Computed values

Vacancy-mediated zirconium diffusion in MoSi2 [I4/mmm] (occupying the Mo lattice site, associated with a missing Mo atom) was studied in PBEsol on r²SCAN geometries (remark: not checked against measurements; may not be converged with the cell's size), where its solute-vacancy binding energy (positive if they attract) equals 0.09 eV. Within HSE06 on r²SCAN+rVV10 geometries, wurtzite AlN with Mg on 8.33% of the cation sites and Ge on 8.33% of the cation sites (stress-free, one quasi-random Al40Mg4Ge4N48 cell, lowest unconstrained path found for polarization reversal in 48 formula units) (remark: not checked against measurements) is found to have a switching barrier of 85.1 meV per formula unit. The titanium-zirconium pair (Ti_Hf–Zr_Hf) in m-HfO2 (q = -1, S = 1/2, approximately C1 symmetry) was studied in r²SCAN on HSE06 geometries, where its net spin on all the Hf atoms equals 0.03 electrons, its net spin on all the O atoms equals 0.08 electrons, its net spin on all the Ti atoms equals 0.88 electrons and its net spin on all the Zr atoms equals 0.01 electrons. the reaction Co(Me-amd)2* → Co(CH3NC(CH3)NCH2)(Me-amd)* + H* on Co/Si-terminated CoSi(100) precovered with 5.1 CH3 per nm² (1.56 nm² cell, Me-amd: N,N'-dimethylacetamidinate) was studied in harmonic transition-state theory on r²SCAN+rVV10//rev-vdW-DF2 (remark: the same calculation in rev-vdW-DF2 missed its lab check on clean surfaces' barriers; the slab's lower magnetic state isn't used; may be too fast, as any rise to the separated fragments isn't counted; may be bound too weakly, as this method favours another spin), where its log10 of the reaction probability per collision from the gas (300 °C, if the layer doesn't block it) equals 0.0. The reaction N-H* + ZrCp(NMe2)3 → N-Zr(C5H5)(NMe2)2* + HNMe2 (first ligand exchange) on TiN(111) with a full monolayer of NH in the next-layer N positions (surface cell area 0.93 nm²) was studied in r²SCAN+rVV10 (remark: this method missed its lab check on barriers; a lower path may exist; crowded by its periodic images; includes a rearrangement after desorption), where its overall barrier (largest rise from any state to a later one, desorption included) equals 1.47 eV. Within r²SCAN+rVV10, the reaction O-AlH2(NEtMe2)* + NH3 → O-AlH(NH2)(NEtMe2)* + H2 (co-reactant's ligand exchange; following O-H* + AlH3(NEtMe2) → O-AlH2(NEtMe2)* + H2; the grafted Al is bonded to one O of the surface) on α-cristobalite SiO2(101) slab with 4.9 single Si–OH groups per square nanometer of surface (1.63 nm² surface cell) (remark: this method missed its lab check on barriers; a lower path may exist) is found to have an activation barrier (from the adsorbed state) of 0.59 eV, a transition-state energy (relative to the separated reactants) of -0.18 eV and a reverse barrier (from the adsorbed products) of 0.81 eV. Within LC-ωPBE-D3(BJ)/SMD//B3LYP-D4, the aqueous cleavage of the Ge-Si bond of Ge(SiH3)3-SiH3 (a cluster model of SiGe) by water (helped by H3PO4) (3 further explicit waters, etchant at 1 mol/L, direct path with no adduct) (remark: this method missed its lab check) is found to have a Gibbs energy of the reactant complex relative to the separated reactants (25 °C) of 34.0 kJ/mol, a Gibbs energy of the transition state relative to the separated reactants (Ge-O forms, Ge-Si breaks and H transfer, 25 °C) of 200.5 kJ/mol and a Gibbs energy of the product complex relative to the separated reactants (25 °C) of 53.9 kJ/mol. Within LAK ΔSCF on r²SCAN geometries, an O atom (neighbours Ga at 1.86 Å (which has 4 O), Zn at 1.93 Å (4 O), Ga at 1.96 Å (5 O); 3.63 Å from the defect) at an O vacancy holding one H (charge -1; as H on metal; the missing O was bonded to 2 Ga and 1 Zn; nearest metals Ga at 1.2 Å, Ga at 1.7 Å, Zn at 2.7 Å, Ga at 3.5 Å and Zn at 3.6 Å) in amorphous Ga-Zn-O with Ga:Zn = 1:1 (remark: not checked against measurements; a learned potential made the glass; metals trap two of the electrons; without the cell's charged background, about 0.2 eV higher per unit of positive charge) is found to have a core-level O 1s binding-energy shift (relative to its element's mean in the defect-free film) of -0.01 eV. an adsorbed manganese cluster of 5 atoms on clean RuAl(110) (lowest-energy structure found, unreacted with the surface) was studied in DFT-PBEsol (remark: the same calculation in r2SCAN+rVV10 missed its lab check; a larger cell may hold a lower, longer shape), where its energy to detach one atom as an isolated adatom equals 0.55 eV. H2O* → OH* + H* on acac-precovered Rh(111) (1.9 acac/nm²) (1.57 nm² cell, acac: acetylacetonate) was studied in harmonic transition-state theory on r²SCAN+rVV10//rev-vdW-DF2 (remark: the same calculation in rev-vdW-DF2 missed its lab check on clean surfaces' barriers; the slab's lower magnetic state isn't used), where its log10 of the forward rate constant in s⁻¹ (200 °C) equals 3.4, its log10 of the forward rate constant in s⁻¹ (300 °C) equals 5.1, its log10 of the forward rate constant in s⁻¹ (400 °C) equals 6.3 and its log10 of the backward rate constant in s⁻¹ (300 °C, per site at unit coverages) equals 5.8. A Ga atom (bonded to 5 O at 1.85 to 2.01 Å) in amorphous Ga-Zn-O with Ga:Zn = 5:1 (quenched structure 8, no defects) was studied in LAK on r²SCAN geometries (remark: such values missed their lab check; a learned potential made the glass), where its quadrupole coupling C_Q of ⁷¹Ga equals 6.5 MHz. An O atom (bonded to 4 In at 2.14 to 2.25 Å) in amorphous In-Zn-O with In:Zn = 2:1 (quenched structure 5, no defects) was studied in LAK on r²SCAN geometries (remark: such values missed their lab check; a learned potential made the glass), where its quadrupole coupling C_Q of ¹⁷O equals -2.18 MHz.